First-principles data

crystal & symmetry & case & theory & remark & result \\
\hline
clean Ru(0001) & - & ordered monolayer of the carboxylic acid C19H38O2 (R-COOH → RCOO* + ½ H2, R = octadecyl) & optB88-vdW on rev-vdW-DF2 geometries & this kind of calculation missed its lab check & energetically most favorable coverage on a per-molecule basis (out of 3.97, 4.54 and 5.29) 4.54 molecules/nm² \\
amorphous Si$_3$N$_4$ surface terminated with 4.3 NH$_2$ and 4.3 NH per nm² & - & etch step (*N)3Si(NH2) + HCl(g) → (*N)3SiCl + NH3(g) (HCl replacing NH2), reaction site: Si, initial bonds to N: 1.72, 1.75, 1.77 and 1.77 Å, bond broken: 1.72 Å, cell area: 1.16 nm² & rev-vdW-DF2//r2SCAN+rVV10 & not checked against measurements; its edge-sharing tetrahedra may be unusually reactive; one patch of a glass that a learned potential made; one site of one small amorphous model; the surface is metastable, as it has a lower form & ΔE (separated reactants → separated products) -0.59 eV; final-state energy relative to the separated reactants (products still adsorbed) -0.98 eV; E$_{des}$ of the gaseous product 0.39 eV \\
Ge(100)-2×1 with the dangling bond of every dimer atom saturated by one H & - & etch step (*Ge)2Ge(OH)2 + H2O(g) + NH3(g) → (*Ge)Ge(OH)3 + *GeH + NH3(g) (H2O breaking the Ge-Ge back bond, with NH3 as the proton's relay; once the site has reacted with 1 H2O), 1.28 nm² supercell & r2SCAN+rVV10 & its k-points omit Γ, so the gap may be too wide & calculated band gap of the thin slab before the reaction step, including surface states 1.44 eV; calculated gap between the highest occupied and lowest unoccupied levels of the thin slab, surface states included, after the step and loss of any gaseous product 1.48 eV \\
a-In-Zn-O (cation ratio In:Zn = 2:1) & - & O atom (bonded to 3 In at 2.04 to 2.17 Å), no defects, quench #4 & DFT (r2SCAN) & such values missed their lab check; a learned potential made the glass & ¹⁷O QCC (C_Q) 4.09 MHz; quadrupole asymmetry parameter η 0.32 \\
bare MgO (100) substrate & - & Si atom (bonded to 3 H and N, and to O of the surface) of intact adsorbed SiH3(NMe2), at a coverage of 0.71/nm² & HSE06 ΔSCF on r2SCAN+rVV10 geometries & its lab check passed, but had no case like this & Si 2p3/2 BE (vs. E$_{vac}$ of the adsorbate-free surface, one-point calibration to experiment) 105.37 eV \\
crystalline GaAs (F-43m) containing 6.25 Zr_Ga impurities per hundred Ga sites (1.4×10²¹ cm⁻³) & - & periodically doped with neutral impurities, r2SCAN cell parameters from before doping, excluding SOC & DFT (r2SCAN) & not checked against measurements & ⟨E⟩ − E$_{VBM}$ of the lowest majority-spin Zr d conduction-band level 1.34 eV; lower edge of the lowest majority-spin Zr d band in the conduction band relative to the VBM 1.11 eV; top of the lowest Zr d level in the majority-spin channel of the conduction band above the valence band maximum 1.50 eV; electron occupancy of the lowest spin-up (majority) Zr d level in the conduction band 49 %; localization on Zr of the lowest majority-spin Zr d level in the CB 67 % \\
In-Ga-Zn oxide (amorphous, 3:2:1 metal atomic ratio) & - & O atom (bonded to 2 In and 1 Ga; 3.12 Å from the defect) at an O vacancy (charge 0; the missing O was bonded to 3 In and 1 Ga; nearest metals In at 1.9 Å, In at 2.1 Å, In at 2.4 Å, Ga at 2.4 Å and Ga at 3.7 Å) & DFT (r2SCAN) & such values missed their lab check; a learned potential made the glass; it may ionize in a larger cell & ¹⁷O QCC (C_Q) 5.18 MHz; quadrupole asymmetry parameter η 0.21 \\
2H-MoTe$_2$ (space group P63/mmc) with Nb replacing 4.17% of the Mo atoms (5.4×10²⁰ cm⁻³) & - & neutral dopants periodically arranged in the layered bulk, cell fixed to the undoped r2SCAN+rVV10 one, spin-orbit interaction omitted & LAK on r2SCAN+rVV10 geometries & the same calculation in HSE06 missed its lab check & calculated doping-induced change in the separation of the host-like conduction and valence band edges -0.025 eV \\
C$_2$H$_6$ bound to hydroxylated monoclinic HfO$_2$(001), areal density of bridging OH 7.6/nm² & - & 0.95 intact molecules per nm² & rev-vdW-DF2//r2SCAN+rVV10 & not checked against measurements & energy of adsorption, negative when adsorption is favorable -0.25 eV \\
Si DB (O_3 back-bonds) with added F, SiO$_2$/Si(001) interface model 2 & - & 2.6 Å into the a-SiO$_2$ from interface 1 & hybrid DFT (HSE06) & one site in one model; its depth differs with its charge; the site was built around H, so may be tight; a lower structure may be missing; not checked against measurements & E$_{bind}$(F) referenced to F interstitial 5.4 Å deep in a-SiO$_2$, E$_F$ = E$_V$ of Si, positive for binding 4.46 eV \\
diamond (C) & - & $\mathrm{Pd_{C}}$, charge +1, spin 1/2, about C3v symmetry, nucleus: C with 4 C at 1.52 to 1.55 Å, 2.25 Å from the atom with the most spin, mean of 3 alike & hybrid DFT (HSE06) & - & smallest-magnitude principal component of the carbon-13 HFC tensor 33.2 MHz; ¹³C hyperfine tensor eigenvalue with the second-largest absolute value 33.4 MHz; A(¹³C) principal value (largest in magnitude) 46.2 MHz; core polarisation term of the ¹³C isotropic HFCC -3.61 MHz \\
gaseous GaMe(iBu) & - & name: isobutyl(methyl)gallium & binary-encounter-Bethe (BEB) theory on G0W0 levels//ωB97X-D3(BJ) & not checked against measurements & energy of the electron-impact ionisation cross-section maximum 70 eV \\
rutile SnO$_2$ & P4$_2$/mnm, No. 136 & $\mathrm{Al_{Sn}}$, N↑ − N↓ equivalent to 2 μB at q = +1 and 1 μB at q = 0 & hybrid DFT (HSE06) & - & (+/0) CTL above the VBM 0.29 eV; (+/0) CTL below the CBM 2.57 eV \\
a-In-Zn-O (cation ratio In:Zn = 1:5) & - & O atom (bonded to 4 Zn at 1.92 to 2.03 Å) (the lower in coupling of 2 such), no defects, quench #3 & HSE06 on r2SCAN geometries & such values missed their lab check; a learned potential made the glass; the sign means little, as η is near 1 & ¹⁷O QCC (C_Q) -1.67 MHz \\
cyclo[CH$_2$CH$_2$CH$_2$CH$_2$CH$_2$](a) → cyclo[CH$_2$CH$_2$CH$_2$CH$_2$CH](a) + H(a) step on a Mo$_5$Si$_3$(110) slab with Si termination & - & - & RPBE//rev-vdW-DF2 & the reactant is unbound in this method, so this means little & forward barrier E$_a$,fwd, referenced to the adsorbed reactant 1.48 eV \\
In-Ga-Zn oxide (amorphous, 1:2:1 metal atomic ratio) & - & O atom (bonded to 3 In and 1 Ga; to 2 In and 1 Ga without the defect; 2.92 Å from the defect) at an O vacancy holding two H (charge 0; as two H on metals; the missing O was bonded to 2 In, 1 Ga and 1 Zn; nearest metals Zn at 2.1 Å, In at 2.2 Å, Ga at 2.3 Å, In at 2.4 Å and In at 3.3 Å) & DFT (r2SCAN) & not checked against measurements; a learned potential made the glass; with the core hole its sign may differ & initial-state O 1s core-level binding energy shift relative to the O average in the defect-free film -0.11 eV; defect-induced initial-state shift in the O 1s binding energy of the same atom 0.15 eV \\